Task: estimate the MACE-MPA-0 (machine-learned potential) result for Sc3AlN [P63/mmc].
Answer: C44 19.84 GPa, Poisson's ratio (Voigt–Reuss–Hill average) 0.257, polycrystalline longitudinal sound velocity 6.356 km s⁻¹, polycrystalline shear wave velocity 3.637 km s⁻¹ and Debye temperature derived from elastic moduli 459.6 K

Q: What does hybrid DFT (HSE06) give for V₄ZnGeC₂ [P6̄m2, no. 187] (remark: doubtful: it includes the strain energy of another functional's geometry)?
A: The formation energy is -0.52 eV per atom.

Q: What does DFT-PBEsol give for RbNa₂TaSe₄ [I4̄2m, no. 121]?
A: The static εr is 8.9.

Q: What does mBJ give for H2AsPZrO6 [P3m1] (remark: doubtful)?
A: The harmonic average of the effective mass of holes over crystal directions is 2.671 m_e.

Q: What does DFT (LDA) give for Ca2NI [P63/mmc] (+1% biaxial strain in the (10-10) plane)?
A: The calculated band gap is 2.14 eV.

Task: estimate the hybrid DFT (HSE06) result for NbVFe [Imma] (+1.2% biaxial strain in the (010) plane).
Answer: calculated band gap 0.00 eV

Task: estimate the r²SCAN-L result for Cu₄PtAl₅ [P4/mmm, no. 123].
Answer: formation energy -0.31 eV per atom

Q: What does DFT-PBEsol give for SrZn₂P₂ [P3̄m1, no. 164] (P = 3 GPa)?
A: The effective mass of electrons is 0.32 m_e.

Task: estimate the DFT (LDA) result for AgHSe [Aem2, no. 39].
Answer: bulk modulus 21 GPa

Q: What does PET-OMat-S (machine-learned potential) give for Ca₂CoO₃ [P3̄m1, no. 164] (keeping the Ca₂MnO₃ lattice)?
A: The lowest zone-center optical phonon frequency (negative if imaginary) is 114.1 cm^-1.

Task: estimate the DFT (r2SCAN) result for Cu₃Se₂ [R32, no. 155].
Answer: ρ0 × λ (∥ c) 9.981 10⁻¹⁶ Ω m²

Q: What does r²SCAN+D3(BJ) give for RbNaZnO₂ [C2/c, no. 15]?
A: The formation energy is -1.55 eV per atom.